Simulation summary

the gas-phase reaction AlMe2Cl(AsH3) → AlMe2Cl + AsH3 by ωB97M-V//PBE0-D3(BJ) (remark: this method missed its lab check) → BDE at 298 K 34.9 kJ/mol, Δ_rG (298 K, 1 bar) -6 kJ/mol, Δ_rG (500 K, 1 bar) -35 kJ/mol, Δ_rG (700 K, 1 bar) -63 kJ/mol